According to r2SCAN+D4, As7 S48 Sb24 Y1 (space group Cm, monoclinic) (treated as non-magnetic) has a calculated energy band gap of 1.48 eV.
At the r2SCAN+U ΔSCF, scaled to measurement level, Gd2 O5 Zr1 (space group P21/c, monoclinic) shows an estimated E_abs (Ce³⁺, lowest 4f→5d) of 2.85 eV.
At the r²SCAN level, Mo4 Ta2 W3 (space group P-3m1, trigonal) shows a volume per atom of 16.2 Å3/atom.
At the r²SCAN level, LiPd2Cu (space group P4/mmm) shows a volume per atom of 13.1 Å3/atom.